DFT results

Compound & Case & Theory & Remark & Principal value of A(⁶⁹Ga) closest to zero [MHz] & Intermediate-magnitude principal value of the ⁶⁹Ga hyperfine tensor [MHz] & Largest-magnitude principal value of the ⁶⁹Ga hyperfine tensor [MHz] \\
\hline
GaN (gallium mononitride) & Ca-Sc pair (Ca$_\text{Ga}$–Sc$_\text{Ga}$), charge 0, spin 1/2, about C1 symmetry, nucleus: Ga with 4 N at 1.92 to 1.96 Å, 1.96 Å from the atom with the most spin, the lower in isotropic coupling's size of 2 such & hybrid DFT (HSE06) & the isotropic part lacks core polarization & -92.8 & -95.6 & -97.7 \\